First-principles data

Crystal	Symmetry	System	Functional	Surface energy per unit area [J m⁻²]
Bi$_{2}$Ca$_{4}$O$_{9}$	No. 165	(0001) facet	r²SCAN	0.9
Cs3Ca2F7	I4/mmm	(001) surface	r²SCAN	0.2
h-MnTbO$_{3}$	-	(11-20) facet	r²SCAN	0.9
Zn15NiW8O32	P1	(1-10) surface	r2SCAN+U	0.3